Task: estimate the HSE06+TS (on r2SCAN+D4's structures) result for LiBiO2(OH)2 (space group C2/m) (scheme: MBD-FI, parts: layers) (remark: unreliable with an alkali metal).
Answer: HSE06+TS exfoliation energy 67.1 meV/Å^2